Simulation summary

Task: estimate the r2SCAN + SOC result for orthorhombic francium rubidium fluoride Fr₂RbF₃ in Immm.
Answer: spin-orbit-induced spin splitting in the valence band 0.00 meV, k-linear spin-splitting coefficient of the valence band 0.00 eV Å, spin splitting Δ_CB 0.00 meV and spin-splitting strength α in the conduction band 0.00 eV Å

Task: estimate the DFT (r2SCAN) result for orthorhombic yttrium aluminum selenide Y₂AlSe in Cmcm.
Answer: ε′(633 nm) -0.05 and ε_2 at 633 nm 10

Task: estimate the DFT (r2SCAN) result for monoclinic Ta₈W₂Ru intermetallic in C2/m.
Answer: elastic tensor component C11 361 GPa, elastic tensor component C12 174 GPa, elastic tensor component C13 174 GPa, elastic tensor component C22 317 GPa, elastic tensor component C23 197 GPa and elastic tensor component C33 329 GPa

Task: estimate the r2SCAN+rVV10 result for rhombohedral ordered Cs₀.₅Rb₀.₅InI₃ in R3.
Answer: mean Bader atomic volume of cesium 43.2 Å3, mean Bader atomic volume of rubidium 34.1 Å3, mean Bader atomic volume of indium 22.4 Å3 and mean Bader atomic volume of iodine 53.2 Å3

Q: What does DFT (r2SCAN) give for the 99Ru nuclear gamma resonance (NGR) spectrum of tetragonal Sc₂RuCu₂ intermetallic in I4/mmm?
A: The δ(Ru) relative to metallic Ru is -0.05 mm/s, the e²qQ for Ru is 0.28 mm/s, the V_zz at the Ru nucleus is 3.58 ×10²¹ V/m² and the Ru quadrupolar asymmetry parameter η_Q is 0.00.

Q: What does r2SCAN+rVV10 give for triclinic C₈H₁₂O₂ in P1̄?
A: The effective hole mass 32° away from the [111̄] direction is 5.4 mₑ and the effective hole mass 10° away from the [11̄1] direction is 12 mₑ.

Q: What does r2SCAN shifted to the HSE06 gap give for trigonal Mg2 O8 P2 Sr1 in P3̄?
A: The long-wavelength index of refraction is 1.53, the high-frequency dielectric constant is 2.34, the index of refraction n for 589 nm light is 1.54, the long-wavelength refractive-index anisotropy is 0.004, the birefringence at 589 nm is 0.004 and the Abbe number is 78.

Task: estimate the DFT (r2SCAN) result for cubic Ba1 Eu1 In1 Nb1 O6 in F4̄3m.
Answer: d_NN(Nb–O) 1.98 Å, d_NN(In–O) 2.14 Å, d_NN(Ba–O) 2.91 Å and d_NN(Eu–O) 2.91 Å